Simulation summary

DFT-LDA predicts that a Zn_Tl center in Tl2Fe3S4 (space group Ibam) (doped with 12.5% zinc) has an electronic density of states near the Fermi level (within about 0.4 eV) of 0.729 states/eV per atom. GGA-PBEsol gives a neutral V_Si center (site 3 of 7) in Sn8Si7C (space group P1) (32 atoms/cell) an electronic density of states near the Fermi level (within about 0.4 eV) of 0.226 states/eV per atom. r²SCAN+SOC predicts that Ti2Ta4Nb (space group P-1) has an electronic density of states near the Fermi level (within about 0.4 eV) of 1.321 states/eV per atom. HISS predicts that an atomically thin sheet of Sn3CuO4 has an electronic density of states near the Fermi level (within about 0.4 eV) of 0.082 states/eV per atom. r²SCAN gives an Al_Si center (5-fold site) in La2AuCu4Si3 (space group C222) (site fraction 1/9) an electronic density of states near the Fermi level (within about 0.4 eV) of 0.417 states/eV per atom. HSE03 gives HfPdZn4 (space group P4/mmm) an electronic density of states near the Fermi level (within about 0.4 eV) of 0.400 states/eV per atom. GGA-PBEsol gives an In_V center in pyrochlore Y2V2O7 (site fraction 1/8) an electronic density of states near the Fermi level (within about 0.4 eV) of 0.371 states/eV per atom, a spin polarisation near the Fermi level of 94.61 %, a net spin magnetic moment per cell of 6 μB and a maximum spin magnetic moment on a single atom of 0.933 μB. r²SCAN gives a Ga_Sn center (site 2 of 8) in ordered Sn0.5Ge0.1875Si0.3125 (space group Pm) (site fraction 1/16) an electronic density of states near the Fermi level (within about 0.4 eV) of 0.114 states/eV per atom.